DFT results

Within r²SCAN, monoclinic Y3Sc7Rh4 intermetallic (space group C2/m) is found to have a formation energy per atom of -0.55 eV/atom.

orthorhombic cesium lithium manganese bromide Cs2LiMnBr5 (space group Cmc21) was studied in r2SCAN+U+rVV10, where its formation energy per atom equals -1.71 eV/atom.

orthorhombic Sc3IrPd2 intermetallic (space group Cmmm) was studied in r²SCAN, where its formation energy per atom equals -0.99 eV/atom.

orthorhombic Ca2MgRh2 intermetallic (space group Immm) was studied in r²SCAN, where its formation energy per atom equals -0.42 eV/atom.